Calculated properties

formula & case & theory & remark & mixing enthalpy ΔH_mix with respect to Al₂TeSe and Ga₂TeSe in the same 2D structure [meV/atom] \\
\hline
AlGa₃Se₂Te₂ & 2D form & vdW-DF2 & doubtful: it includes the strain energy of another functional's geometry & 9.389 \\